Ni7Si (space group Fm-3m) was studied in r²SCAN, where its bulk modulus equals 224 GPa.

monoclinic Y₃PTe₂ (space group No. 12) was studied in r2SCAN+rVV10, where its bulk modulus equals 73 GPa.

tetragonal NbNi₂Si₂ (space group No. 139) was studied in r²SCAN, where its bulk modulus equals 209 GPa.

rhombohedral HgInPSe (space group No. 160) was studied in r2SCAN+rVV10, where its bulk modulus equals 62 GPa.

Bi3Mn2Sb3O14 (space group R-3m) was studied in r2SCAN+U, where its bulk modulus equals 167 GPa.

YPdIn5 (space group P4/mmm) was studied in r²SCAN, where its bulk modulus equals 71 GPa.

Within r²SCAN, BaMgNiH4 (space group P213) is found to have a bulk modulus of 50 GPa.

Within r²SCAN, tetragonal Hf₂Ta₂Rh (space group No. 139) is found to have a bulk modulus of 172 GPa.

trigonal Nb₁₀Si₆B (space group No. 162) was studied in r²SCAN, where its bulk modulus equals 209 GPa.

BaBi3Fe3TiO12 (space group R3) was studied in r2SCAN+U, where its bulk modulus equals 107 GPa.

tetragonal SrRu₂GeAs (space group No. 107) was studied in r²SCAN, where its bulk modulus equals 89 GPa.

tetragonal FeBe₁₂ (space group No. 139) was studied in r²SCAN, where its bulk modulus equals 120 GPa.